amorphous SiO2 with 4.1 OH per nm², band of the Si-O stretch of OH bonded to Si (mixed with the bend of OH bonded to Si; the highest in wavenumber of 3 such; one mode per cell) at the reacting site after the step O-SiHCl2* + H2O → O-SiHCl(OH)* + HCl (earlier: SiHCl3 binds at O-H and loses Cl as HCl), 1.5 nm² cell by r2SCAN+rVV10 (remark: one small patch, and a learned potential made the glass; the product may have lower forms) -> mean bond length ⟨r⟩ of the stretching bonds 1.611 Å, interatomic force constant along the bond axis, from the Cartesian Hessian 29.1 eV/Å², relative contribution of the named vibration to the band 57 %
hydroxylated m-HfO2(-111) with 2.3 terminal and 2.3 bridging OH groups per nm², band of the antisymmetric Hf-O stretch of O bonded to three Hf and Mo (mixed with the Mo-O stretch of O bonded to three Hf and Mo; the highest in wavenumber of 3 such; one mode per cell) at the reacting site after the step O-MoF5* + H2O → O-MoF4(OH)* + HF (earlier: MoF6 binds at O-H and loses F as HF), 1.3 nm² cell by rev-vdW-DF2 (remark: other bonds also changed, which the equation doesn't show; the product may have lower forms) -> mean bond length ⟨r⟩ of the stretching bonds 2.268 Å
α-alumina in R-3c, no. 167, pair made of a vacant Al site and a Hf-on-Al substitution, charge +1, spin 3/2, about C1 symmetry, nucleus: Al with 6 O at 1.83 to 1.96 Å, 3.71 Å from the atom with the most spin by PBEsol on HSE06 geometries (remark: the ground state is unsure; the isotropic part lacks core polarization) -> ²⁷Al Fermi contact coupling A_iso -10.2 MHz, ²⁷Al anisotropic hyperfine constant b (A∥ = a + 2b) -0.37 MHz